DFT results

The Cd_Al defect in Co2Al2Si (space group No. 164) (substitution level 1/12) was studied in optB86b-vdW (remark: doubtful: it includes the strain energy of another functional's geometry), where its ΔE_sub equals 1.8 eV. Within MACE-MPA-0 (machine-learned potential), the Au_Fe defect in CsCl-type FeAl (substitution level 1/16) is found to have a ΔE_sub of 0.2 eV. As substituting for S (site 2 of 3) in a sheet of HfPt2S3Se3 (1 in 9) was studied in DFT-r2SCAN, where its ΔE_sub equals 0.6 eV. Within MS-PBEl, the P_C defect in Y2CS (space group No. 166) (substitution level 1/7) (remark: doubtful: it includes the strain energy of another functional's geometry) is found to have a ΔE_sub of -2.3 eV. The La_Sc defect (site 1 of 2) in Lu3ScO6 (space group No. 148) (substitution level 1/4) was studied in TM (remark: doubtful: it includes the strain energy of another functional's geometry), where its ΔE_sub equals 2.3 eV. Within r2SCAN+D3(BJ), Se substituting for Nb in 2H-NbS2 (space group P63/mmc) (1 in 8) is found to have a ΔE_sub of 5.0 eV. The Pt_Au defect (site 4 of 7) in Au13Cu3 (space group No. 38) (substitution level 1/26) was studied in DFT-HSE06, where its ΔE_sub equals 0.0 eV. Within r2SCAN+SOC, the Mg_Pd defect (site 1 of 2) in D022 TaPd3 (space group No. 139) (substitution level 1/27) is found to have a ΔE_sub of 0.6 eV. The Si_As defect (site 1 of 4) in ordered Ga0.75Al0.25As (space group No. 156) (substitution level 1/16) was studied in DFT-PBEsol, where its ΔE_sub equals 1.3 eV. Within vdW-DF2, V substituting for Cd in CdHg2SeTe2 (space group I-4m2) (1 in 5) (remark: doubtful: it includes the strain energy of another functional's geometry) is found to have a ΔE_sub of 0.7 eV. Within DFT-HSE06, the Pb_In defect in Ba3Pd7In2 (space group No. 12) (substitution level 1/6) (remark: doubtful: it includes the strain energy of another functional's geometry) is found to have a ΔE_sub of 0.6 eV. The Pb_Pt defect in RuPtNiAl3 (space group No. 99) (substitution level 1/4) was studied in r2SCAN+SOC, where its ΔE_sub equals 4.8 eV. Within PET-OMat-S (machine-learned potential), Zn substituting for In in Ti2NbIn (space group Fm-3m) (1 in 8) is found to have a ΔE_sub of 0.3 eV. Within PET-OMat-S (machine-learned potential), the In_Au defect in YAu2 (space group No. 139) (substitution level 1/18) is found to have a ΔE_sub of 0.8 eV. The P_Se defect (site 1 of 2) in ordered AgGaSe1.5Te0.5 (space group No. 5) (substitution level 1/12) was studied in PET-OMat-S (machine-learned potential), where its ΔE_sub equals 1.0 eV. Within r2SCAN+D3(BJ)-ATM, the Cd_Cu defect (site 3 of 3) in AgCu3Zn4 (space group No. 123) (substitution level 1/12) (remark: doubtful: it includes the strain energy of another functional's geometry) is found to have a ΔE_sub of 0.8 eV. The La_Ba defect in BaScCuTe3 (space group No. 63) (substitution level 1/6) was studied in MACE-MPA-0 (machine-learned potential), where its ΔE_sub equals 0.4 eV. Within DFT-HSE06, the Bi_Sb defect (site 2 of 4) in ordered AlAs0.375Sb0.625 (space group No. 6) (substitution level 1/20) is found to have a ΔE_sub of 0.6 eV. The Pb_Si defect (site 4 of 4) in Sn3Si4Ge7 (space group No. 44) (substitution level 1/8) was studied in DFT-HSE06, where its ΔE_sub equals 0.6 eV. Within vdW-DF3-opt2, the Cu_Mg defect in Li2Mg2BiAs (space group No. 115) (substitution level 1/8) (remark: doubtful: it includes the strain energy of another functional's geometry) is found to have a ΔE_sub of 1.7 eV. Bi substituting for As in As2Te3 (space group P-1) (1 in 18) was studied in rSCAN (remark: doubtful: it includes the strain energy of another functional's geometry), where its ΔE_sub equals -0.5 eV. Within DFT (LDA), Te substituting for Se in Ag2CdSiS2Se2 (space group C2) (1 in 8) (remark: doubtful: it includes the strain energy of another functional's geometry) is found to have a ΔE_sub of 0.5 eV. Within DFT-PBEsol, Se substituting for S in RhSnS (space group P-1) (1 in 12) is found to have a ΔE_sub of 0.3 eV. The Al_Co defect in WCo (space group No. 194) (substitution level 1/18) was studied in MACE-MPA-0 (machine-learned potential), where its ΔE_sub equals -0.5 eV.